DFT results

Re [No. 194], shear displacement of 1/3[-1-123] across the (11-22) slip plane by LDA on r²SCAN geometries (remark: not checked against measurements) → unstable stacking fault energy (also relaxed sideways) 2305 mJ/m²
unimolecular gas-phase decomposition of the rearranged CClBrI$_2$ monocation to CClBrI + I⁺ by ωB97M-V//ωB97X-D3(BJ) (remark: not checked against measurements) → dissociation energy at 0 K 2.70 eV
gaseous CHF2Cl⁻, doublet, in loosely held pieces, anion of: chlorodifluoromethane by ωB97X-D3(BJ) → zero-point energy 0.532 eV, lowest harmonic wavenumber 80 cm-1, highest harmonic wavenumber 2919 cm-1
α-Nb$_2$C [No. 62] by r²SCAN+rVV10//rev-vdW-DF2 (remark: not checked against measurements) → harmonic free energy of formation at 200 °C -0.593 eV/atom, harmonic free energy of formation at 300 °C -0.588 eV/atom, harmonic free energy of formation at 400 °C -0.583 eV/atom
amorphous SiO2 with 4.1 OH per nm², reaction O-H* + HfCl4 → O-HfCl3* + HCl at a full inhibitor layer of methanesulfonic acid (bound by MeSO3H + OH* → CH3SO3* + H2O; 3.4 per nm²), 1.45 nm² cell, gas at 10 Pa by transition-state theory on optB88-vdW//r²SCAN+rVV10 (remark: not checked against measurements; one patch of a glass that a learned potential made; the slab has a lower form; with estimated vibrations) → log10 of the net rate per site in s⁻¹, ignoring competing reactions (150 °C) -5.3, log10 of the net rate per site in s⁻¹, ignoring competing reactions (250 °C) -4.2, log10 of the net rate per site in s⁻¹, ignoring competing reactions (350 °C) -3.7
dissociation of adsorbed CH$_3$ to adsorbed CH$_2$ and H on Sc/Si-terminated ScSi(010) (unit cell with c < a < b) by rev-vdW-DF2 (remark: this method missed its lab check; the program warned about an electronic state) → activation barrier from the adsorbed reactant 1.61 eV
ordered Hf$_{0.5}$Zr$_{0.5}$O$_2$ [No. 7], Pt at the Hf position (PtHf), M$_{tot}$ = 0 μ_B at q = -2, M$_{tot}$ = 1 μ_B at q = -3, metastable state at q = -2 by DFT-HSE06 (remark: it has rearranged away from the named sites; one charge is never the lowest (negative U); such barriers missed their lab check, and real ones can be far lower) → classical capture barrier from the configuration-coordinate curves (electron capture at charge -2) 0.01 eV, Marcus capture barrier (electron capture at charge -2) 0.01 eV
F-loss channel forming MoFCl$_3$⁻ in DEA to gaseous MoF$_2$Cl$_3$ by B2GP-PLYP-D3(BJ)//ωB97X-D3(BJ) (remark: not checked against measurements) → thermochemical threshold energy at 0 K 1.00 eV